First-principles data

## Nb2TiSnS8 in P-1, -1.5% uniaxial strain along [001]
r2SCAN+D3(BJ) results
cell volume per atom: 20.5 Å³/atom